formula & space group & case & method & result \\
\hline
orthorhombic AuCu$_{4}$Li$_{5}$ & Cmmm & - & PBEsol+SOC & D(E) averaged from about 0.2 eV below to about 0.2 eV above E$_{F}$ 0.287 states/eV per atom \\
tetragonal Ag$_{3}$PY & P4mm & - & WC & D(E) averaged from about 0.2 eV below to about 0.2 eV above E$_{F}$ 0.371 states/eV per atom \\
orthorhombic Mo$_{2}$PbSn$_{3}$ & Fmm2 & - & PBEsol+SOC & D(E) averaged from about 0.2 eV below to about 0.2 eV above E$_{F}$ 0.521 states/eV per atom \\
tetragonal Co$_{4}$Rh & I4/m & - & DFT-PBEsol & D(E) averaged from about 0.2 eV below to about 0.2 eV above E$_{F}$ 1.275 states/eV per atom; spin polarisation of the electronic states near the Fermi level -52.79 %; G$_{VRH}$ 106.2 GPa; E$_{VRH}$ 276.8 GPa; second-order elastic constant C$_{11}$ 350.0 GPa; second-order elastic constant C$_{12}$ 160.2 GPa \\
cubic ScZn$_{3}$ & Fm$\bar{3}$m & - & WC & D(E) averaged from about 0.2 eV below to about 0.2 eV above E$_{F}$ 0.312 states/eV per atom; average Fermi velocity 7.618 10⁵ m/s \\
tetragonal AlSrZn$_{3}$ & I4mm & - & r2SCAN+rVV10 & D(E) averaged from about 0.2 eV below to about 0.2 eV above E$_{F}$ 0.432 states/eV per atom \\
tetragonal MgPt$_{5}$ & P4/mmm & - & TPSS & D(E) averaged from about 0.2 eV below to about 0.2 eV above E$_{F}$ 1.208 states/eV per atom \\
tetragonal BaHgIn$_{3}$ & I$\bar{4}$m2 & - & HISS & D(E) averaged from about 0.2 eV below to about 0.2 eV above E$_{F}$ 0.295 states/eV per atom; G$_{VRH}$ 17.35 GPa; E$_{VRH}$ 45.50 GPa; second-order elastic constant C$_{11}$ 60.53 GPa; second-order elastic constant C$_{12}$ 18.93 GPa; second-order elastic constant C$_{13}$ 34.92 GPa \\
YRh2B2 & Fddd & on the lattice of CaRh2B2 & LAK & D(E) averaged from about 0.2 eV below to about 0.2 eV above E$_{F}$ 0.390 states/eV per atom \\
orthorhombic AlMoV$_{2}$ & Ama2 & - & AM05 & D(E) averaged from about 0.2 eV below to about 0.2 eV above E$_{F}$ 1.301 states/eV per atom \\
tetragonal Pt$_{2}$Si & - & +2% strain applied along the [001] axis & rMS-RPBEl & D(E) averaged from about 0.2 eV below to about 0.2 eV above E$_{F}$ 0.243 states/eV per atom; average Fermi velocity 10.92 10⁵ m/s; ħω_p (directional average) 7.331 eV; basal-plane Drude plasma energy ħω_p 6.125 eV; c-axis Drude plasma frequency 9.283 eV; direction-averaged ρλ 10.99 10⁻¹⁶ Ω m² \\
orthorhombic Hf$_{2}$MoN & Immm & - & DFT (LDA) & D(E) averaged from about 0.2 eV below to about 0.2 eV above E$_{F}$ 0.660 states/eV per atom; average Fermi velocity 3.070 10⁵ m/s \\